BaRh3Sn2 (space group P6/mmm) / r²SCAN+SOC / DOS near EF (about ±0.2 eV): 0.339 states/eV per atom
Nb3W2 (space group C2/m), on the lattice of V3W2 / HSE06 / DOS near EF (about ±0.2 eV): 0.436 states/eV per atom
MnP-type ZrTe (space group Pnma), at 1 GPa / LDA / DOS near EF (about ±0.2 eV): 0.430 states/eV per atom
TiNbMoAl2 (space group No. 2), uniaxial strain ε = +2% along [001] / LDA / DOS near EF (about ±0.2 eV): 0.774 states/eV per atom
YScTi4Co2 (space group Pm), at 10 GPa / SOGGA11 (remark: doubtful: the average over energy may be far from the value at the Fermi level itself, and can even change the other way) / DOS near EF (about ±0.2 eV): 1.203 states/eV per atom
Pd4Ag5 (space group No. 12) / HSEsol / DOS near EF (about ±0.2 eV): 0.208 states/eV per atom
Sc3RhNi2Ge3 (space group No. 38) / MS-PBEl / DOS near EF (about ±0.2 eV): 0.469 states/eV per atom
CdO (space group No. 225) / MS2 / DOS near EF (about ±0.2 eV): 0.230 states/eV per atom / average vF: 2.211 10⁵ m/s
Co3Pd2Pt3 (space group No. 156) / PBEsol / DOS near EF (about ±0.2 eV): 1.039 states/eV per atom / spin polarization P close to the Fermi level: -58.49 % / maximum spin magnetic moment on a single atom: 2.012 Bohr magnetons
NbMoCo (space group No. 107) / r²SCAN-L / DOS near EF (about ±0.2 eV): 1.010 states/eV per atom / average vF: 3.725 10⁵ m/s
Au2InSn4 (space group No. 166) / WC (remark: doubtful) / DOS near EF (about ±0.2 eV): 0.433 states/eV per atom
Li2BeSn (space group No. 216) / LDA / DOS near EF (about ±0.2 eV): 0.027 states/eV per atom
La2Cu3Al4Ge (space group P-4m2), on the lattice of La2Au3Al4Ge / LDA / DOS near EF (about ±0.2 eV): 0.451 states/eV per atom
SrAg3 (space group No. 166) / SOGGA / DOS near EF (about ±0.2 eV): 0.362 states/eV per atom / average vF: 8.470 10⁵ m/s
WTa5Ag2 (space group No. 115) / PBEsol / DOS near EF (about ±0.2 eV): 1.395 states/eV per atom / shear modulus (VRH average): 57.03 GPa / Young's modulus (Voigt–Reuss–Hill average): 156.9 GPa / elastic stiffness c11: 386.1 GPa / elastic stiffness c12: 116.2 GPa / elastic stiffness c13: 119.6 GPa
Pt2NiSi3 (space group No. 160), (11-20)-plane biaxial strain: -3%, cell clamped out of plane / SOGGA / DOS near EF (about ±0.2 eV): 0.387 states/eV per atom